Computed values

Ac4Cd4As3PO4 [I4mm] by rSCAN (remark: doubtful: it includes the strain energy of another functional's geometry) → formation energy referenced to the P4/nmm phases of AcCdPO and AcCdAsO 0.990 meV/atom